Simulation summary

ordered In0.25Ga0.5Al0.25Sb [#121] by TM (remark: doubtful) -> electron band mass 0.04 mₑ
ordered K0.5Na0.5TlO [#8] by r2SCAN -> electron band mass 0.41 mₑ
In3Ga2AlSb6 [C222] by r2SCAN -> electron band mass 0.02 mₑ
CdMn2TiO6 [#146] by PBEsol -> electron band mass 4.18 mₑ
AuAlSiSe4 [I-4] by r²SCAN+D3(BJ)+SOC -> electron band mass 0.20 mₑ
ordered BaTe0.5SeS0.5 [#1] by mBEEF (remark: doubtful: the gap is so narrow that the bands may be inverted) -> electron band mass 0.03 mₑ
KMgBO3 [#15] by PBEsol -> electron band mass 0.48 mₑ
Pb4S2SeTe [C2/m] by PBEsol (remark: doubtful) -> electron band mass 0.12 mₑ
RbPBr6 [#12] by HSE12 -> electron band mass 0.70 mₑ
LiN3 [#166] by r2SCAN -> electron band mass 1.56 mₑ
Ag2TlPBr6 [#148] by r2SCAN (remark: doubtful) -> electron band mass 0.65 mₑ
TiSi2C3 [#156] by HLE17 -> electron band mass 0.62 mₑ
MoSeTe [R3m] by LDA -> electron band mass 0.58 mₑ
KBeSb [#194] by r²SCAN+SOC -> electron band mass 0.48 mₑ
BaCaPBr [#160] by r2SCAN -> electron band mass 0.50 mₑ
B5P2As2Sb [#160] by HSE06 -> electron band mass 0.30 mₑ
La3YTe4F4 [#10] by PBEsol -> electron band mass 0.45 mₑ
Lu4O4H3F [Pm] by OFR2 (remark: doubtful) -> electron band mass 1.48 mₑ
In6Te3Se2S [#1] by rVV10 -> electron band mass 0.16 mₑ
ordered Rb3Au2Br0.5Cl0.5 [#139] by PBEsol+D3(BJ) -> electron band mass 0.28 mₑ
CsKAuP [#11] by optB88-vdW (remark: doubtful) -> electron band mass 0.37 mₑ
Se5S3 [#1] by rSCAN (remark: doubtful) -> electron band mass 0.94 mₑ
YSc3Al2N6 [#10] by rVV10 -> electron band mass 0.24 mₑ
YLuNb2O8 [#82] by r2SCAN (remark: doubtful) -> electron band mass 2.34 mₑ
ordered Sr0.5Ba0.5F2 [#166] by r2SCAN -> electron band mass 0.51 mₑ
ordered Mg0.5Cd0.5Se0.5Te0.5 [#9] by LDA -> electron band mass 0.11 mₑ
RbAlO2 [#122] by rVV10 -> electron band mass 0.37 mₑ
MgZnHgCl6 [#8] by rVV10 -> electron band mass 0.47 mₑ
Ba2Ga2Al2Se5S3 [P1] by LDA -> electron band mass 0.35 mₑ
MgGa2GeN4 [I-42m] by OFR2 -> electron band mass 0.18 mₑ
AgNaSn2Cl6 [#146] by SG4 -> electron band mass 1.09 mₑ
Pb2CdSeS2 [#15] by r2SCAN (remark: doubtful) -> electron band mass 0.20 mₑ